When the reaction Cl* + H* → HCl(g) (recombinative desorption) at the two atoms of one dimer (Ge-Cl and Ge-H) on otherwise clean Ge0.875Sn0.125(001)-2×1, strained to the lattice of Ge (−1.9%) (2.56 nm² cell) is calculated with transition-state theory on HSE06-D3(BJ)//r2SCAN+rVV10 (remark: r2SCAN+rVV10 missed its lab check on barriers; one random arrangement of the alloy; the products lie above the transition state), the log10 k (k in s⁻¹) at 300 °C is -0.6, the log10 k (k in s⁻¹) at 400 °C is 1.4 and the log10 k (k in s⁻¹) at 500 °C is 2.9. When the etch step (*N)2(*NH)SiF + HF(g) + H2O(g) → (*N)2SiF2···*NH2 + H2O(g) (HF adding across the Si-N back bond (to *NH), with H2O as the proton's relay) on β-Si<sub>3</sub>N<sub>4</sub>(0001) surface with 6.0 F atoms and 6.0 NH groups per nm² (1.50 nm² surface cell) is calculated with transition-state theory on RPBE//r2SCAN+rVV10 (remark: r2SCAN+rVV10 missed its lab check on barriers), the log10 k (k in s⁻¹, reaction from the adsorbed state, 25 °C) is -21.9 and the log10 k (k in s⁻¹, reaction from the adsorbed state, 250 °C) is -8.4. When the etch step (*O)Si(CH3)3 + HF(g) + NH3(g) → (*O)SiF(CH3)2 + CH4(g) + NH3(g) (HF replacing CH3, with NH3 as the proton's relay) on trimethylsilylated α-cristobalite SiO<sub>2</sub>(101) with 2.4 OSiMe3 and 2.4 OH per nm² (1.63 nm² surface cell) is calculated with transition-state theory on r2SCAN+rVV10 (remark: this method missed its lab check on barriers; a higher saddle may lie on the way), the log10 of the surface reaction rate constant in s⁻¹ at 25 °C, from the adsorbed state is -22.9, the log10 of the surface reaction rate constant in s⁻¹ at 250 °C, from the adsorbed state is -7.6 and the log10 of the surface reaction rate constant in s⁻¹ at 600 °C, from the adsorbed state is 0.5. We ran transition-state theory on r2SCAN+rVV10 on the reaction SiH2Cl* → SiHCl* + H* (decomposition of an adsorbed fragment; the group's H moves to a surface Ge atom that is three or more bonds from its site, and its Si atom bonds to a surface Ge atom that is three or more bonds from its site) at the two atoms of one dimer (Ge-SiH2Cl and Ge-Cl) on otherwise clean 1 ML Ge/Si(001)-(2×1) (2.36 nm² surface cell) (remark: this method missed its lab check on barriers; a lower path may exist; a state with two lone dangling bonds may have a lower, spin-polarized form) and found that its log10 k (k in s⁻¹) at 400 °C is -4.6, its log10 k (k in s⁻¹) at 600 °C is -0.8, its log10 k (k in s⁻¹) at 800 °C is 1.6 and its log10 k (k in s⁻¹) at 1000 °C is 3.2. We ran transition-state theory on rev-vdW-DF2//r2SCAN+rVV10 on the reaction SiH4(g) → SiH3* + H* (dissociative adsorption) at two neighbouring rebonded atoms at a step's foot (bare Si and bare Si) on clean, stepped (001) surface of silicon (2×1, SB steps, rebonded edge) (4.73 nm² surface cell) (remark: r2SCAN+rVV10 missed its lab check on barriers; the steps were kept buckled, though a level form with spins is lower in some methods) and found that its log10 of the surface reaction rate constant in s⁻¹, starting from the adsorbed state, at 800 °C is 11.0 and its log10 of the surface reaction rate constant in s⁻¹, starting from the adsorbed state, at 1000 °C is 11.1. When the reaction Al(CH3)3(g) → Al(CH3)2* + CH3* (dissociative adsorption; Al(CH3)2 goes to the P atom and CH3 to the In atom) at two bonded surface atoms (bare In and bare P) on clean (110) surface of InP (1.47 nm² supercell) is calculated with transition-state theory on HSE06-D3(BJ)//r2SCAN+rVV10 (remark: r2SCAN+rVV10 missed its lab check on barriers), the base-10 logarithm of the forward reaction rate constant (s⁻¹) from the adsorbed complex at 400 °C is 10.4, the base-10 logarithm of the forward reaction rate constant (s⁻¹) from the adsorbed complex at 550 °C is 11.0 and the base-10 logarithm of the forward reaction rate constant (s⁻¹) from the adsorbed complex at 700 °C is 11.4. We ran transition-state theory on rev-vdW-DF2//r2SCAN+rVV10 on the reaction B(C2H5)3(g) → B(C2H5)2* + C2H5* (dissociative adsorption; B(C2H5)2 goes to the N atom and C2H5 to the Ga atom) at two top atoms that surface each other across a trough (bare Ga and bare N) on clean GaN(10-10) (1.32 nm² cell) (remark: r2SCAN+rVV10 missed its lab check on barriers) and found that its log10 of the surface reaction rate constant in s⁻¹, starting from the adsorbed state, at 700 °C is 10.2, its log10 of the surface reaction rate constant in s⁻¹, starting from the adsorbed state, at 900 °C is 10.7 and its log10 of the surface reaction rate constant in s⁻¹, starting from the adsorbed state, at 1100 °C is 11.1. We ran transition-state theory on rev-vdW-DF2//r2SCAN+rVV10 on the ligand transfer F* + Si(CH3)4 → CH3* + SiF(CH3)3, which hands CH3 to a top Hf atom (originally bonded to 5 F and 1 O) on amorphous HfO<sub>2</sub> surface with an F coverage of 6.7 nm⁻² (1.19 nm² surface cell) (remark: r2SCAN+rVV10 missed its lab check on barriers; one patch of a glass that a learned potential made; the surface is metastable, as it has a lower form) and found that its log10 of the surface reaction rate constant in s⁻¹ at 150 °C, from the adsorbed state is -11.4, its log10 of the surface reaction rate constant in s⁻¹ at 250 °C, from the adsorbed state is -7.0 and its log10 of the surface reaction rate constant in s⁻¹ at 350 °C, from the adsorbed state is -4.0. When the ligand transfer F* + AlCl(CH3)2 → CH3* + AlFCl(CH3), which hands CH3 to a top Al atom (originally bonded to 2 O and 2 F) on fluorinated α-Al2O3(0001), with 10.2 F per nm² (1.37 nm² cell) is calculated with transition-state theory on HSE06-D3(BJ)//r2SCAN+rVV10 (remark: r2SCAN+rVV10 missed its lab check on barriers; a higher saddle may lie on the way; the products lie above the transition state; the starting site has a lower form), the log10 of the surface reaction rate constant in s⁻¹ at 150 °C, from the adsorbed state is 3.6, the log10 of the surface reaction rate constant in s⁻¹ at 250 °C, from the adsorbed state is 5.2 and the log10 of the surface reaction rate constant in s⁻¹ at 350 °C, from the adsorbed state is 6.4. When the reaction H* + H* → H2(g) (recombinative desorption) at neighbouring atoms of two dimers in one row (Si-H and Si-H) on hydrogen-terminated Si(001)-2×1 surface with one tin atom just beneath the reaction site (2.36 nm² surface cell) is calculated with transition-state theory on HSE06-D3(BJ)//r2SCAN+rVV10 (remark: r2SCAN+rVV10 missed its lab check on barriers), the log10 k (k in s⁻¹) at 400 °C is -2.2, the log10 k (k in s⁻¹) at 600 °C is 1.7, the log10 k (k in s⁻¹) at 800 °C is 4.2 and the log10 k (k in s⁻¹) at 1000 °C is 5.9. When the reaction Pt(MeCp)Me3 → C9H15Pt* + H* (dissociative adsorption) on O-precovered Ru(0001) (0.25 ML, hcp hollows, 2×2 overlayer) (1.01 nm² surface cell) is calculated with transition-state theory on r2SCAN+rVV10 (remark: this method missed its lab check on barriers), the log10 of the surface reaction rate constant in s⁻¹, starting from the adsorbed state, at 100 °C is 2.1, the log10 of the surface reaction rate constant in s⁻¹, starting from the adsorbed state, at 200 °C is 4.3, the log10 of the surface reaction rate constant in s⁻¹, starting from the adsorbed state, at 300 °C is 5.7 and the log10 of the surface reaction rate constant in s⁻¹, starting from the adsorbed state, at 400 °C is 6.7. When the reaction SiH4(g) → SiH3* + H* (dissociative adsorption) at the two atoms of one dimer (bare Ge and bare Ge) on clean Si<sub>0.75</sub>Ge<sub>0.25</sub>(001)-(2×1) surface, pseudomorphically strained to Si (−1.0% strain) (2.36 nm² surface cell) is calculated with transition-state theory on rev-vdW-DF2//r2SCAN+rVV10 (remark: r2SCAN+rVV10 missed its lab check on barriers; one random arrangement of the alloy), the log10 of the surface reaction rate constant in s⁻¹, starting from the adsorbed state, at 800 °C is 9.2. We ran transition-state theory on rev-vdW-DF2//r2SCAN+rVV10 on the reaction SiH2Cl* + H* → SiH2* + HCl(g) (elimination from an adsorbed fragment; the group's Cl leaves with the other site's H) at an atom of a step's edge and the lower terrace's nearest (C-SiH2Cl and Si-H) on otherwise H-covered 4H-SiC(0001) with bilayer steps (2.62 nm² cell) (remark: not checked against measurements; the reference surface relaxed to a lower form) and found that its log10 k (k in s⁻¹) at 1100 °C is 5.8, its log10 k (k in s⁻¹) at 1350 °C is 7.0 and its log10 k (k in s⁻¹) at 1600 °C is 7.9.